Calculated properties

As3 Cl1 I2 Sr6 [C2/m] by HSE06 (remark: doubtful: it includes the strain energy of another functional's geometry) -> ΔE$_{mix}$ vs. R-3m Sr$_2$AsCl and R-3m Sr$_2$AsI 12.52 meV/atom